Computed values

Formula, Symmetry, System, Theory, Remark, Result
PtAl2, Fm-3m, Mo on Al's site, r²SCAN, -, Bader charge of Mo 0.83 e; magnetic moment of Mo 0 μB; relaxation volume 2.2 Å³; shortest Mo-Pt distance 2.56 Å; shortest Mo-Al distance 2.96 Å
hafnium zirconate (HfZrO4), No. 7, "sulfur substitutional on oxygen (S_{O}), polar orthorhombic phase, Hf and Zr in alternate (001) planes, charge +3, spin 1/2, on the O site with 2 Hf and 1 Zr at a mean 2.11 Å, about C1 symmetry, nucleus: Hf with 6 O at 1.97 to 2.31 Å and 1 S at 2.51 Å, 2.51 Å from the atom with the most spin", HSE, this charge is never the stable one, net spin on the atom (in its Voronoi cell) 0.090 electrons; net s spin on the atom (in its PAW sphere) 0.002 electrons; net p spin on the atom (in its PAW sphere) 0.007 electrons; net d spin on the atom (in its PAW sphere) 0.051 electrons
AlN, F-43m, "Si on N's site at the intrinsic stacking fault on (111), charge -1", HSE06 on r2SCAN geometries (VASP), not checked against measurements; uncertain by about 0.02 eV from the potential step across the fault, "segregation energy (on the site nearest the fault plane, negative if bound, from the side of the polar fault on which the guest's energy is lower) 0.543 eV; segregation energy (on the lowest site near the fault, negative if bound, from the side of the polar fault on which the guest's energy is lower) 0.096 eV"
"substrate-free GeO2 film (tetragonal rutile, P42/mnm) with (101) orientation and 6 layers of cations", -, "2×1 supercell (46 Å²), on top and bottom faces alike 1 sets each of 3 O replaced by 2 N", r2SCAN+rVV10, the same calculation in HSE06 missed its lab check; the k-mesh can miss a band edge, "ionisation energy (from the bulk band edge, mean of both faces) 8.23 eV"
cubic elemental silicon (Si), No. 227, "Zn_Si at the 30° Shockley partial, Burgers vector 1/6⟨112⟩, line along ⟨110⟩, glide plane (111), core structure: glide set, with its core atoms paired along the line, one defect per 15.4 Å of line", r²SCAN, this method missed its lab check, "binding energy to the dislocation (positive if they attract, Fermi level at mid-gap, charge 0 at the core and -1 in the bulk) 0.82 eV; binding energy to the dislocation (positive if they attract, charge 0) 1.05 eV; binding energy to the dislocation (positive if they attract, charge -1) 0.75 eV; binding energy to the dislocation (positive if they attract, charge -2) 0.41 eV"
F on O's site in amorphous Ga-Zn oxide (Ga:Zn = 1:1), -, "Fermi level at the conduction band minimum, against ½F2 and ½O2", HSE, a learned potential made the glass; not checked against measurements, standard deviation over sites of the formation energy (charge +1) 0.32 eV
hexagonal hafnium diboride (HfB2), No. 191, "calcium diffusing by the vacancy mechanism, substituting for Hf, as a complex with a vacant Hf site", r²SCAN, this method missed its lab check; may not be converged with the cell's size, activation energy of diffusion at a fixed vacancy concentration 6.66 eV
adsorbate-free α-quartz SiO2(0001) closed by ≡Si-O-Si≡ bridges, -, "band of the N-C stretch of CH2 bonded to C and N (mixed with the antisymmetric Si-N stretch of N bonded to two C and two Si; the 3rd highest in wavenumber of 3 such; one mode per cell) at the reacting site after the step Hf(NEtMe)4 → Hf(NEtMe)3* + NEtMe*, 1.4 nm² supercell", r2SCAN+rVV10, "the product may have lower forms; less sure, as it couples to atoms that were held", share of the named motion in the band 28 %